* Zr$_{2}$TiSe$_{6}$ (space group C2/m, no. 12), hole carriers: HSE06+SOC S (900 K, doping 1e+18 cm⁻³) 107 μV/K, S (900 K, doping 1e+19 cm⁻³) 237 μV/K, S (900 K, doping 1e+20 cm⁻³) 218 μV/K, S (900 K, doping 1e+21 cm⁻³) 81 μV/K
* SC16 gallium(III) arsenide: r2SCAN slope of ω(P) for the highest-energy phonon 2.9 cm-1/GPa, mode Grüneisen parameter γ(ω$_{max}$) 0.78, minimum mode Grüneisen parameter γ$_{min}$ (ω ≥ 50 cm-1) -0.3, bulk modulus of elasticity 68 GPa; vs lab value: GaAs (F-43m): bulk modulus 75.3 GPa (293 K)
* TmMoO$_{4}$Cl (space group C2/m, no. 12): r2SCAN specific heat at constant volume at 298 K 0.376 J/g·K
* Sr$_{3}$P$_{3}$N$_{7}$ (space group P2/c, no. 13), for T = 600 K: r2SCAN lattice thermal conductivity 2.7 W/(m K), isotopically pure lattice thermal conductivity 2.7 W/(m K), κ$_{lat}$ (grain size 100 nm) 2.2 W/(m K), lattice heat diffusivity 1.0 mm²/s, volumetric heat capacity at constant volume 2.66 MJ/(m³ K), heat-capacity-weighted anharmonic phonon linewidth as a percentage of frequency 2.8
* Ba$_{3}$Gd$_{4}$O$_{9}$ (space group R3, no. 146): r2SCAN and HSE06 frequency of the most intense IR-active phonon 401 cm-1, intensity of the strongest infrared line 3250 km/mol, total intensity of the IR-active modes 13324 km/mol, highest infrared-active longitudinal optical mode frequency 644 cm-1
* Ag$_{3}$CrF$_{6}$ (space group R$\bar{3}$c, no. 167): r2SCAN+U Ag-projected mean phonon frequency 80 cm-1, Cr-projected mean phonon frequency 331 cm-1, F-projected mean phonon frequency 262 cm-1
* BaPtIrO$_{6}$ (space group P312, no. 149): r2SCAN and HSE06 largest thickness-shear coupling k² 0.9 %, maximum effective transverse piezoelectric coefficient e$_{31}$,f 0.32 C/m2, maximum energy harvesting figure of merit 0.78 GPa
* CoMnSc$_{2}$O$_{6}$ (space group P2$_{1}$/c, no. 14): r2SCAN+U rms vibrational amplitude of Co in the a direction at 298 K 0.066 Å, rms displacement u$_{rms}$ of Co along [010] at T = 298 K 0.060 Å, root-mean-square displacement of cobalt along the c axis at 298 K 0.064 Å, rms vibrational amplitude of Mn in the a direction at 298 K 0.054 Å, rms displacement u$_{rms}$ of Mn along [010] at T = 298 K 0.053 Å, root-mean-square displacement of manganese along the c axis at 298 K 0.057 Å